c-HfO2 (111) slab in vacuum (Fm-3m, 5 cation layers), 44 Å² surface cell, 4 H2O added to each of the top and bottom faces | PBEsol on r²SCAN+rVV10 geometries (remark: not checked against measurements; the film left that phase as it relaxed, and what it became depends on the search; some molecules are loosely bound and turn easily; sensitive to the arrangement of H) | magnitude of the difference between its faces' vacuum levels: 0.06 eV
substrate-free Hf0.5Zr0.5O2 film 6 cation layers thick, cut parallel to the (100) plane of the monoclinic P21/c crystal, cations ordered in alternating Hf and Zr planes, 4 H2O per surface, in-plane cell area 27 Å² | HSE06 on r²SCAN+rVV10 geometries (remark: not checked against measurements; some molecules are loosely bound and turn easily; sensitive to the arrangement of H) | magnitude of the difference between its faces' vacuum levels: 0.08 eV | change in ionisation energy from the bare film (from the bulk band edge, mean of both faces): -0.04 eV
vacuum-separated ZrO2 (100) slab containing 6 cation planes and constructed from the antipolar orthorhombic structure (space group Pbca), Miller indices referred to a 10.1 × 5.3 × 5.1 Å cell, 2 HCl adsorbed per 27 Å² surface cell on each side | r²SCAN+rVV10 (remark: not checked against measurements; sensitive to the arrangement of H) | magnitude of the difference between its faces' vacuum levels: 0.01 eV | change in ionisation energy from the bare film (from the bulk band edge, mean of both faces): 1.09 eV